r²SCAN+rVV10 gives the (10-11) surface of CsGe7P15 [R3m] (remark: may be polar) a surface energy of 0.81 J/m^2.